Calculated properties

[r²SCAN on r²SCAN+rVV10 geometries] a free-standing (100) film of 6 cation layers cut from polar orthorhombic (Pca21) ZrO2, polar axis c, 1×2 cell, bare, doped with 1 Sr for Zr and 1 O vacancy per 51 Å² cell, dopants in the middle layers (remark: not checked against measurements; the doped film is only metastable): solution energy (taking up rock-salt SrO and giving off monoclinic ZrO2) = 1.282 eV per Sr, magnitude of the change on doping in the vacuum-level step = 0.50 eV